{"compound": "EuPt2As2", "space_group": "P4/nmm", "method": "r²SCAN", "density [g/cc]": 11.8}
{"compound": "C4H4N2", "space_group": "P21/c", "method": "r2SCAN+rVV10", "density [g/cc]": 1.40}
{"compound": "YbHAt", "space_group": "P4/nmm", "method": "r2SCAN+rVV10", "density [g/cc]": 8.86, "E_form (SOC) [eV/atom]": -1.015}
{"compound": "C12H12BrP", "space_group": "C2/m", "method": "r2SCAN+rVV10", "density [g/cc]": 1.57}
{"compound": "CuMgZn2S4", "space_group": "I-42m", "method": "r²SCAN", "density [g/cc]": 3.63}
{"compound": "Ba2Ag3ZnBi4", "space_group": "P-4m2", "method": "r2SCAN+rVV10", "density [g/cc]": 8.68}
{"compound": "Ba3TaP4", "space_group": "Pnma", "method": "r2SCAN+rVV10", "density [g/cc]": 5.16}
{"compound": "La2ScCu", "space_group": "P4mm", "method": "r²SCAN", "density [g/cc]": 5.95}